First-principles data

According to r2SCAN+D3(BJ)-ATM, the (11-20) facet of GaAlInP3 (P3m1, #156) (9.9 Å thick film) has an electron affinity of 4.24 eV.

At the GGA-PBEsol level, GaAl3B2As6 (Cm, #8) shows a theoretical width of the largest electronic gap close to EF of 0.626 eV and a theoretical energy gap between occupied and unoccupied states of 0.626 eV.

Measurements on bulk LiCl (NaCl structure, Fm-3m) find a band gap of 9.4 eV. At the LAK level, the (001) facet of B1 LiCl (10.2 Å thick film) shows a theoretical direct gap Eg,dir of 6.828 eV.

According to PBE+D3(BJ), a neutral N interstitial in SrCd (Pm-3m) (32-atom cell, Sr-rich) (remark: doubtful: it includes the strain energy of another functional's geometry) has a formation energy E_f of -0.35 eV.

In experiments on SiC (phase not stated), the formation enthalpy is -65.3 kJ/mol (298 K). At the LAK level, SiC (P-6m2, #187) (remark: doubtful: it includes the strain energy of another functional's geometry) shows a formation energy from the elements of 0.18 eV/atom.

At the LDA level, a sheet of GeCrTe3 (R-3) (2 layers) shows a maximum site-projected spin moment of 3.456 Bohr magnetons.

According to PET-MAD-S 1.6 (machine-learned potential), Ta2NbV3N6 (P31m, #157) has a B0 of 237 GPa.

At the LDA level, the (100) facet of Li4Mg (C2/m, #12) (13.7 Å thick film) shows a D(E) averaged from about 0.2 eV below to about 0.2 eV above EF of 0.518 states/eV per atom.